First-principles data

## Mo<sub>3</sub>VS<sub>6</sub>Se<sub>2</sub> (space group P3m1, No. 156), neutral interstitial O (O<sub>i</sub>), 36-atom supercell, elemental reference states
vdW-DF2 results
remark: doubtful: it includes the strain energy of another functional's geometry
formation energy: -1.08 eV

## double perovskite LiLa<sub>2</sub>RuO<sub>6</sub>, neutral native O interstitial (O<sub>i</sub>), 40-atom supercell, elemental reference states
HSE06 results
remark: not the ground state; doubtful: it includes the strain energy of another functional's geometry
formation energy: 1.71 eV

## Ba<sub>5</sub>LaO<sub>6</sub> (space group C2/m, No. 12), neutral O vacancy (V<sub>O</sub>) (site 2 of 2), 36-atom supercell, elemental reference states
r2SCAN results
formation energy: 6.70 eV

## Sn<sub>4</sub>SeTe<sub>3</sub> (space group Cmmm, No. 65), neutral Se vacancy (V<sub>Se</sub>), 32-atom supercell, elemental reference states
LDA results
formation energy: 2.32 eV

## Ca<sub>2</sub>AgIn<sub>5</sub> (space group I4/mmm, No. 139), neutral native In interstitial (In<sub>i</sub>), 32-atom supercell, elemental reference states
HSE06 results
remark: doubtful: it includes the strain energy of another functional's geometry
formation energy: -0.54 eV

## BaSrZnAs<sub>2</sub> (space group Cmc2<sub>1</sub>, No. 36), neutral Sr-on-Ba antisite (Sr<sub>Ba</sub>), 30-atom supercell, elemental reference states
PBEsol results
formation energy: 0.12 eV

## Sr<sub>4</sub>PtPd<sub>5</sub>P<sub>6</sub> (space group Immm, No. 71), neutral native P interstitial (P<sub>i</sub>), 32-atom supercell, elemental reference states
r2SCAN results
formation energy: 2.60 eV

## LuBiO<sub>4</sub> (space group C2/c, No. 15), neutral interstitial He (He<sub>i</sub>), 24-atom supercell, elemental reference states
MACE-MPA-0 (machine-learned potential) results
formation energy: 0.34 eV

## YZnIn<sub>6</sub> (space group P4/mmm, No. 123), neutral Y vacancy (V<sub>Y</sub>), 32-atom supercell, elemental reference states
HSE06 results
remark: doubtful: it includes the strain energy of another functional's geometry
formation energy: 2.14 eV

## Ga<sub>2</sub>Al<sub>5</sub>As<sub>7</sub> (space group R3m, No. 160), neutral Al vacancy (V<sub>Al</sub>) (site 4 of 5), 42-atom supercell, elemental reference states
PBEsol results
formation energy: 3.91 eV

## Hf2TaAlC3 (space group R3m), neutral Al vacancy, 28-atom cell, from the pure elements
HSE06 results
remark: doubtful: it includes the strain energy of another functional's geometry
formation energy: 4.40 eV

## NbIrCo<sub>4</sub> (space group F-43m, No. 216), neutral interstitial C (C<sub>i</sub>), 24-atom supercell, elemental reference states
r2SCAN results
formation energy: 2.10 eV